Calculated properties

crystal; space group; case; functional; result
Gd4PtHg2Ga; Pmmm, #47; -2.25% strain applied along the [010] axis; HISS; volume per atom 24.5 Å3/atom
C10H10Au2Cl2N2Se2; P-1, #2; -; r²SCAN+D3(BJ); E_f -0.04 eV atom⁻¹